DFT results

| Crystal | Space group | System | Functional | Result |
|---|---|---|---|---|
| MgIn2ZrN4 | Pmm2 | - | DFT (PBEsol) | lowest optical phonon frequency at Γ (imaginary shown as negative) 73.48 cm⁻¹ |
| In$_4$BAs$_3$Sb$_2$ | R3m | +1% biaxial strain in the (11-20) plane | r2SCAN meta-GGA | unit-cell edge length c 53.45 Å; D$_{calc}$ 5.539 g/cm3; avg. NN distance r$_{NN}$ 2.558 Å; shortest Sb nearest-neighbour distance 2.295 Å; distance from Sb to its farthest first-shell neighbor 2.868 Å; perpendicular strain ε$_⊥$ along the (11-20) normal -0.778 % |